Computed values

| Formula | Space group | System | Theory | Remark | Electron effective mass [m₀] |
|---|---|---|---|---|---|
| Cu2ZnO4 | No. 88 | +1.2% isotropic strain within the (001) plane | GGA-PBEsol | doubtful | 3.18 |
| GaNbO4 | C2/m | - | r²SCAN | - | 1.77 |
| Y2SSe2 | R3m | - | HSE06+D3(BJ) | - | 0.63 |
| Ag2CuPO4 | No. 1 | +1.6% uniaxial strain parallel to [001] | r²SCAN | - | 0.93 |
| α-UCdO4 | - | - | LDA | - | 3.86 |
| KAuSe | No. 63 | - | GGA-PBEsol | - | 0.36 |
| Ti3Pt3Ge2Si | No. 44 | - | GGA-PBEsol | doubtful | 0.53 |
| K2SI3Br3 | No. 42 | +2.4% isotropic strain within the (001) plane | r2SCAN+D3(BJ) | - | 0.32 |
| strontium metaniobate | No. 162 | -2.4% isotropic strain within the (0001) plane | mBJ | doubtful | 1.90 |
| SrCaZr2O6 | No. 123 | - | GGA-PBEsol | - | 0.49 |
| Ag6AsPO8 | No. 146 | - | GGA-PBEsol | - | 0.78 |
| silver aluminum sulfide | No. 156 | +3% shear, axes [1-100] and [0001] | GGA-PBEsol | doubtful | 0.37 |